{"formula": "MoSSe", "sg": "P-3m1", "xc": "PBE+D3(BJ)", "ΔE relative to the P3m1 configuration [meV/atom]": -0.425}
{"formula": "CuPt-ordered AlGaAs2", "sg": "R3m", "xc": "GFN1-xTB (tight binding)", "Voigt–Reuss–Hill shear modulus [GPa]": 28.96, "aggregate Young's modulus Y (VRH) [GPa]": 75.08, "Poisson's ratio (Voigt–Reuss–Hill average)": 0.296, "empirically predicted hardness HV [GPa]": 4.374, "aggregate compressional wave velocity VP [km s⁻¹]": 4.721, "S-wave velocity of the polycrystalline material [km s⁻¹]": 2.541}